HSE06 on r2SCAN+rVV10 geometries predicts that a substrate-free cubic CeO<sub>2</sub> film (Fm-3m fluorite phase, (100) orientation, 6 cation layers) (with 1 HF taken up on each face per 29 Å² cell) (remark: not checked against measurements; sensitive to the arrangement of H) has a magnitude of the vacuum-level offset between the two faces of 0.00 eV and a ΔIP vs. bare film (bulk VBM reference, mean of both surfaces) of 0.03 eV.